DFT results

- trigonal Pt3CuAl2 intermetallic (P3m1), on the lattice of Ni3CuAl2: DFT (LDA) calculated bandgap 0.00 eV
- MnFe2Al4 (R-3m), at 15 GPa: DFT (PBEsol) (remark: doubtful) density of electronic states g(E) within roughly 0.4 eV on either side of the Fermi level 0.436 states/eV per atom, largest atomic spin magnetic moment 2.646 Bohr magnetons
- epsilon-Co (P4_132): DFT (PBEsol) density of electronic states g(E) within roughly 0.4 eV on either side of the Fermi level 1.054 states/eV per atom, spin polarization near the Fermi level -64.47 %, largest atomic spin magnetic moment 1.700 Bohr magnetons [experiment: Co (phase not stated): ordered moment = 1.71 μB (for Co, spin moment, 3d plus 4s, neutron diffraction)]
- orthorhombic SrTaNO2 (Pmc2_1), +2% uniaxial strain along [010]: DFT (r2SCAN) average volume per atom 13.5 Å3/atom
- rhombohedral Gd2Rh3Al intermetallic (R-3m): DFT (r2SCAN) average volume per atom 18.0 Å3/atom
- Ca2Ti2O5 (P4/mmm): DFT (r2SCAN) density of electronic states g(E) within roughly 0.2 eV on either side of the Fermi level 0.295 states/eV per atom
- C7H7Cl2CuN7 (P-1): r2SCAN+D3(BJ) lattice parameter a 6.971 Å, lattice parameter b 8.128 Å, unit-cell edge length c 10.60 Å, ρ 1.904 g/cm³, ⟨dNN⟩ 1.274 Å, shortest center-to-vertex distance in the Cl coordination polyhedron 2.208 Å
- W3Mo4 (I4/mmm): vdW-DF-cx (remark: doubtful) density of electronic states g(E) within roughly 0.2 eV on either side of the Fermi level 0.520 states/eV per atom
- monoclinic YInAl2O6 (yttrium indium aluminum oxide) (Cm): DFT (r2SCAN) harmonic average of the effective mass of holes over crystal directions 1.744 m0
- orthorhombic Cr2ZrTi2CP4 (Imm2): hybrid DFT (HSE06) magnetization M 0.63 Bohr magnetons per atom
- TiIr2Ge (Fm-3m), on the lattice of FeIr2Ge: PBEsol+DMFT maximum long-time d-shell magnetic moment in the paramagnetic phase 0.131 Bohr magnetons, maximum equal-time d-shell moment 1.528 Bohr magnetons, quasi-particle mass in units of the bare band mass 1.045
- 2H beta-GaSe, +1% uniaxial strain along [0001], other dimensions held: HSE06+D3 ⟨dNN⟩ 2.455 Å, shortest center-to-vertex distance in the Ga coordination polyhedron 2.451 Å, maximum first-shell bond length around gallium 2.458 Å
- hexagonal TaRh3 intermetallic (P6_3/mmc): hybrid DFT (HSE06) density of electronic states g(E) within roughly 0.2 eV on either side of the Fermi level 0.485 states/eV per atom
- orthorhombic Ba2MnSe4 (barium manganese selenide) (Fmmm), -1% uniaxial strain along [100]: DFT (r2SCAN) (remark: not the ground state) lattice parameter a 6.986 Å, lattice parameter b 6.990 Å, unit-cell edge length c 16.27 Å, ρ 5.399 g/cm³, ⟨dNN⟩ 2.723 Å, shortest center-to-vertex distance in the Mn coordination polyhedron 2.456 Å
- C2H6IAs (Pbca): rVV10 (remark: without LO-TO splitting) highest Γ-point phonon frequency 3075 cm^-1
- hexagonal BaAg2Ga3 intermetallic (P6/mmm): DFT (PBEsol) average volume per atom 20.8 Å3/atom